Simulation summary

Task: estimate the WC result for a (010)-oriented surface of monoclinic ordered Hf₀.₅Ti₀.₅O₂ [P2₁/c] (9.5-Å-thick slab) (remark: doubtful: it includes the strain energy of another functional's geometry).
Answer: surface energy σ 1.1 J/m^2

Q: What does MEAM (force field) give for a (001)-oriented surface of rock salt titanium nitride (17.0-Å-thick slab)?
A: The surface energy σ is 1.3 J/m^2.

Q: What does MACE-MPA-0 (machine-learned potential) give for the (110) surface of half-Heusler MnCoSb [F-43m] (4.1 Å film)?
A: The surface energy σ is 1.2 J/m^2.

Q: What does DFT (PBEsol) give for a (111)-oriented surface of cubic cesium zirconium iodide [Fm3̄m] (13.3-Å-thick slab)?
A: The surface energy σ is 0.1 J/m^2.

Task: estimate the PET-OMAD-S (machine-learned potential) result for the (100) surface of Mo2Re [Fmmm] (7.8 Å film).
Answer: surface energy σ 3.5 J/m^2

Task: estimate the DFT-LDA result for a (110)-oriented surface of chalcopyrite copper indium diselenide [I4̄2d] (8.2-Å-thick slab) (remark: doubtful: it includes the strain energy of another functional's geometry).
Answer: surface energy σ 0.5 J/m^2

Task: estimate the PET-OMAD-S (machine-learned potential) result for a (001)-oriented surface of rock salt niobium carbide (13.4-Å-thick slab).
Answer: surface energy σ 1.4 J/m^2
Measurements on NbC (Fm-3m) find a mean surface energy of 2.35 J/m².

Task: estimate the revPBE result for the (100) surface of rutile SnO2 [P42/mnm] (7.2 Å film) (remark: doubtful: it includes the strain energy of another functional's geometry).
Answer: surface energy σ 0.9 J/m^2

Task: estimate the Vashishta (force field) result for a (0001)-oriented surface of α-quartz silica (5.5-Å-thick slab).
Answer: surface energy σ 0.4 J/m^2
When SiO2 (quartz, P3121) is measured, the mean surface energy is 0.78 J/m² (powder).

Task: estimate the MACE-MPA-0 (machine-learned potential) result for a (110)-oriented surface of rock salt lanthanum phosphide (12.7-Å-thick slab).
Answer: surface energy σ 1.2 J/m^2

Task: estimate the DFT (r2SCAN) result for a (001)-oriented surface of tetragonal zirconium germanate [I4₁/a] (10.5-Å-thick slab).
Answer: surface energy σ 1.1 J/m^2

Q: What does DFT-LDA give for a (110)-oriented surface of rock salt sodium bromide (8.4-Å-thick slab)?
A: The surface energy σ is 0.4 J/m^2.
Experimentally, NaBr (Fm-3m) has a surface energy of 0.178 J/m² ((001) face, extrapolated to 0 K, cleavage or contact angle).

Q: What does DFT (PBEsol) give for a (111)-oriented surface of gamma-nickel (8.0-Å-thick slab)?
A: The surface energy σ is 2.3 J/m^2.
Experimentally, Ni (Fm-3m) has a mean surface energy of 1.86 J/m² (in ultra high vacuum or helium).

Task: estimate the DFT (PBE) result for a (110)-oriented surface of orthorhombic intermetallic TaWMo [Fmm2] (5.3-Å-thick slab).
Answer: surface energy σ 3.1 J/m^2

Task: estimate the SevenNet-l3i5 (machine-learned potential) result for a (112̄0)-oriented surface of moncheite (platinum ditelluride) (8.1-Å-thick slab).
Answer: surface energy σ 0.6 J/m^2

Q: What does DFT (PBE) give for the (001) surface of Ir2Al9 [P21/c] (8.7 Å film)?
A: The surface energy σ is 1.6 J/m^2.

Task: estimate the PET-OMat-S (machine-learned potential) result for a (100)-oriented surface of tetragonal BeZn₄Se₅ (beryllium zinc selenide) [I4̄m2] (4.0-Å-thick slab).
Answer: surface energy σ 0.2 J/m^2

Q: What does DFT (r2SCAN) give for the (001) surface of NiAl2 [Immm] (4.0 Å film) (remark: doubtful: it includes the strain energy of another functional's geometry)?
A: The surface energy σ is 1.7 J/m^2.

Task: estimate the DFT (PBEsol) result for a (001)-oriented surface of orthorhombic ordered W₀.₅Mo₀.₅ [Imma] (13.3-Å-thick slab).
Answer: surface energy σ 3.3 J/m^2

Task: estimate the DFT (PBE) result for a (010)-oriented surface of orthorhombic CoNiSi₂ (cobalt nickel silicide) [Pmc2₁] (5.8-Å-thick slab).
Answer: surface energy σ 2.9 J/m^2

Task: estimate the DFT (r2SCAN) result for a (100)-oriented surface of tetragonal Al₃PAs₂ [I4̄m2] (10.0-Å-thick slab).
Answer: surface energy σ 0.9 J/m^2

Task: estimate the DFT-LDA result for a (101)-oriented surface of tetragonal diiron boride [I4/mcm] (8.0-Å-thick slab) (remark: doubtful: it includes the strain energy of another functional's geometry).
Answer: surface energy σ 3.5 J/m^2

Q: What does DFT (PBE) give for a (0001)-oriented surface of rhombohedral Zr₃N₂ (zirconium nitride) [R3̄c] (5.2-Å-thick slab)?
A: The surface energy σ is 2.3 J/m^2.

Q: What does SCAN give for a (112̄0)-oriented surface of rhombohedral bismuth phosphide [R3m] (6.1-Å-thick slab) (remark: doubtful: it includes the strain energy of another functional's geometry)?
A: The surface energy σ is 0.6 J/m^2.